La-Ru-Ga compound La5Ru3Ga2 (I213), point defect In_Ga, 1 in 8 by N12 (remark: doubtful: it includes the strain energy of another functional's geometry) => substitution energy E_sub 0.52 eV